First-principles data

According to r²SCAN with HSE06 band edges, crystalline IrPd on amorphous ZrO2 with 2 O/nm² between them (remark: a learned potential made the glass; doubtful) has a Schottky barrier to the valence band of 2.594 eV. According to r²SCAN with HSE06 band edges, Ti3Pt deposited on a-SiO2 (remark: a learned potential made the glass; doubtful) has a Schottky barrier to the valence band of 5.569 eV.